Calculated properties

cubic Ni$_{3}$AuC [Pm$\bar{3}$m, no. 221], B atom occupying a C lattice site (B$_{C}$), 1 in 7 by r²SCAN+rVV10 → energy of substitution -0.25 eV